Calculated properties

C$_{24}$H$_{16}$Cl$_{4}$Cu$_{2}$FeN$_{8}$ (P-1) | r2SCAN+rVV10 | average Bader volume of Cu 14.7 Å^3 | average Bader volume of Fe 7.6 Å^3 | average Bader volume of C 10.8 Å^3 | average Bader volume of N 14.6 Å^3 | average Bader volume of H 5.8 Å^3 | average Bader volume of Cl 28.6 Å^3
CaAg4Al2 (I4/mmm) | DFT (r2SCAN) | 4d orbital population per Ag atom (occupied states) 9.8 | DOS-weighted average of E − E$_{F}$ over occupied Ag 4d states -5.43 eV | 3p orbital population per Al atom (occupied states) 2.8 | DOS-weighted average of E − E$_{F}$ over occupied Al 3p states -3.38 eV
InGd (P4/mmm) | DFT (r2SCAN) | modulus of rigidity (G) 22.5 GPa | elastic modulus (E) 59.8 GPa | Poisson's coefficient ν 0.33 | ρ$_{calc}$ 8.40 g/cc | bulk modulus B 57.7 GPa | universal anisotropic index 7.6
Sc2ZrTiO (P4/mmm) | DFT (r2SCAN) | shortest Sc–O distance 2.18 Å | shortest Zr–O distance 2.32 Å | shortest Zr–Ti distance 3.09 Å
MgSO4·H2O (C2/c) | DFT (r2SCAN) | energy separation between the two highest valence bands 0.01 eV
Rh$_{2}$Rb$_{3}$H$_{9}$ (P6$_{3}$/mmc) | DFT (r2SCAN) | ΔE$_{hull}$ 0.0 meV/atom | energy of cohesion 2.79 eV per atom | ρ$_{calc}$ 3.43 g/cc
Ba4AuZn2 (Cmcm) | DFT (r2SCAN) | Au local moment 0.03 Bohr magnetons
Ni$_{5}$Co$_{2}$Mn (Fmm2) | DFT (r2SCAN) | average Bader volume of Mn 10.0 Å^3 | average Bader volume of Co 10.8 Å^3 | average Bader volume of Ni 11.2 Å^3
In$_{3}$Ho$_{5}$ (I4/mcm) | DFT (r2SCAN) | unscreened plasma frequency 2.36 eV | r.m.s. Fermi speed 2.90 ×10⁵ m/s | electrical resistivity times electron MFP 27.7 ×10⁻¹⁶ Ω m² | ω$_{p}$,min 1.80 eV | max. plasma freq. 3.21 eV | ρ$_{0λ}$ along the best axis 15.9 ×10⁻¹⁶ Ω m²
Pt$_{3}$Pd$_{8}$Mg$_{2}$ (P-1) | DFT (r2SCAN) | V$_{zz}$(Mg) 0.12 ×10²¹ V/m² | magnesium electric field gradient (EFG) asymmetry parameter 0.83 | magnitude of C$_{Q}$(Mg) 0.570 MHz | max. NQR freq. (Mg) 0.155 MHz
Bi2MnBr8 (C2/m) | hybrid DFT (HSE06) | computed minimum direct band gap 3.11 eV | computed E$_{g}$^SOC 2.21 eV
Sc$_{4}$AuSe$_{2}$S (P2/m) | DFT (r2SCAN) | mean Bader effective charge Q$_{B}$ of Au -2.00 e | mean Bader effective charge Q$_{B}$ of Sc 1.64 e | mean Bader effective charge Q$_{B}$ of Se -1.48 e | mean Bader effective charge Q$_{B}$ of S -1.59 e
IrCdCsBr$_{6}$ (P312) | r2SCAN+rVV10 shifted to the HSE06 gap | ordinary-ray index of refraction at a wavelength of 589 nm 1.96 | refractive index at 589 nm for light polarized along c 1.91
LaYSc (P4/nmm) | DFT (r2SCAN) | 3d orbital population per Sc atom (occupied states) 1.8 | DOS-weighted average of E − E$_{F}$ over occupied Sc 3d states -0.87 eV
Ga$_{3}$ScY (Cmcm) | DFT (r2SCAN) | V/N 20.6 Å³/atom
CdS (cadmium sulfide) (P6$_{3}$mc) | r2SCAN+rVV10 | modulus of rigidity (G) 16.1 GPa | elastic modulus (E) 44.4 GPa | Poisson's coefficient ν 0.38 | ρ$_{calc}$ 4.79 g/cc | bulk modulus B 63.0 GPa | universal anisotropic index 0.21; vs experiment: CdS (hexagonal, P63mc): shear modulus 15 GPa (293 K, polycrystal average from single-crystal data), Young's modulus 42 GPa (293 K, polycrystal average from single-crystal data), Poisson's ratio 0.38 (293 K, polycrystal average from single-crystal data), density 4.8 g/cm³; CdS (wurtzite, P63mc): bulk modulus 62.6 GPa
PmLaO$_{2}$Cl$_{2}$ (P4mm) | DFT (r2SCAN) | V/N 18.9 Å³/atom
orthorhombic K2 S2 Te1 Ti1 (Cmcm) | r2SCAN+rVV10 shifted to the HSE06 gap | computed E$_{onset}$ − E$_{g}$ 0.53 eV | absorption threshold for vertical transitions at α = 10 μm⁻¹ 2.05 eV | ideal solar cell efficiency η (thickness L = 0.5 μm, direct absorption) 20.2 %
Np$_{2}$TlRb$_{3}$Se$_{6}$ (C2/m) | hybrid DFT (HSE06) | computed band gap 1.24 eV
CuMg$_{14}$Sb (P-6m2) | DFT (r2SCAN) | 3d orbital population per Cu atom (occupied states) 9.9 | DOS-weighted average of E − E$_{F}$ over occupied Cu 3d states -2.82 eV | 5s orbital population per Sb atom (occupied states) 1.9 | DOS-weighted average of E − E$_{F}$ over occupied Sb 5s states -9.78 eV | 5p orbital population per Sb atom (occupied states) 4.7 | DOS-weighted average of E − E$_{F}$ over occupied Sb 5p states -3.48 eV
NbGe$_{2}$ (niobium digermanide) (I4/mmm) | DFT (r2SCAN) | modulus of rigidity (G) 124 GPa | elastic modulus (E) 292 GPa | Poisson's coefficient ν 0.18 | ρ$_{calc}$ 8.11 g/cc | bulk modulus B 151 GPa | universal anisotropic index 0.69; vs experiment: NbGe2 (CrSi2 type, P6222): density 8.295 g/cm³ (X-ray density)
AlPtSr$_{2}$ (Amm2) | DFT (r2SCAN) | unscreened plasma frequency 3.66 eV | r.m.s. Fermi speed 4.93 ×10⁵ m/s | electrical resistivity times electron MFP 20.1 ×10⁻¹⁶ Ω m² | ω$_{p}$,min 2.16 eV | max. plasma freq. 4.74 eV | ρ$_{0λ}$ along the best axis 13.4 ×10⁻¹⁶ Ω m²
MnCsI$_{2}$Cl (P4/mmm) | r2SCAN+U+rVV10 | 3p orbital population per Cl atom (occupied states) 5.7 | mean energy of the filled chlorine 3p states measured from the valence band edge -2.45 eV
AgPtLa$_{3}$ (P-1) | DFT (r2SCAN) | average Bader volume of La 27.1 Å^3 | average Bader volume of Pt 31.6 Å^3 | average Bader volume of Ag 33.6 Å^3
Y3Cu4Ge2Si2 (Immm) | DFT (r2SCAN) | ε$_{2}$^inter(3 eV) 17 | ε$_{2}$^inter(5 eV) 9.7
CoCmO$_{3}$ (R-3c) | hybrid DFT (HSE06) | magnitude of the largest Cm magnetic moment within an atomic sphere 6.42 Bohr magnetons
MnCrHf (Imma) | DFT (r2SCAN) | bare Drude plasma energy 3.36 eV | smallest eigenvalue of the unscreened plasma frequency tensor 3.03 eV | lowest-energy plasmon 8.78 eV | solar absorptance of an opaque sample 42 % | fraction of daylight transmitted by a 10-nm-thick film 20 % | spectral extent of optical hyperbolicity 0.00 eV
Sc2P3N7 (P-421m) | r2SCAN + spin-orbit coupling | r2SCAN band gap with spin-orbit coupling 3.21 eV
CoEuLaH$_{6}$ (F-43m) | DFT (r2SCAN) | ε$_{2}$^inter(3 eV) 3.3 | ε$_{2}$^inter(5 eV) 3.3
triclinic FeLi4O12Te2W (P1, No. 1) | r2SCAN+U | shortest Te–O distance 1.89 Å | shortest W–O distance 1.90 Å | shortest Li–O distance 1.91 Å | shortest Fe–O distance 1.95 Å
AgPd$_{2}$La (R-3m) | DFT (r2SCAN) | La 5d PDOS at E$_{F}$ (states/eV/La atom) 0.72 | La 4f PDOS at E$_{F}$ (states/eV/La atom) 0.045 | Pd 4d PDOS at E$_{F}$ (states/eV/Pd atom) 0.13 | Ag 4d PDOS at E$_{F}$ (states/eV/Ag atom) 0.070
AlRh$_{2}$Y (Fm-3m) | DFT (r2SCAN) | ε′(633 nm) -3.8 | Im(ε) at 633 nm 7.7